{"formula": "amorphous SiO2 after drying, with 1.4 free OH/nm² and exposed, strained Si centers", "case": "C atom (in CH3; bonded to 3 H, and to Si of the surface) of reacted HfCp2Me2 (split into C11H13Hf (on O) and CH3 (on Si)), adsorbate coverage of 0.69 per nm²", "xc": "HSE06 ΔSCF on r2SCAN+rVV10 geometries", "remark": "its lab check passed, but had no case like this; one small patch, and a learned potential made the glass; the surface is metastable, as it has a lower form; other products may be lower", "C 1s binding energy (referenced to the vacuum level of the adsorbate-free surface, calibrated to one measured line) [eV]": 290.04}